Q: What does r2SCAN+rVV10 give for an isolated slab with 6 metal-atom layers built from bulk P21/c ZrO2 in the (010) orientation (NH3 coverage of 2 per 27 Å² on each side) (remark: not checked against measurements; sensitive to the arrangement of H)?
A: The magnitude of the vacuum-level offset between the two faces is 0.01 eV and the IP − IP_bare (each from the bulk valence band edge and averaged over both faces) is -3.26 eV.

Task: estimate the PBEsol on r2SCAN+rVV10 geometries result for an isolated slab with 5 metal-atom layers built from bulk P21/c HfO2 in the (-111) orientation (H2O coverage of 4 per 44 Å² on each side) (remark: not checked against measurements; some molecules are loosely bound and turn easily; sensitive to the arrangement of H).
Answer: magnitude of the vacuum-level offset between the two faces 0.06 eV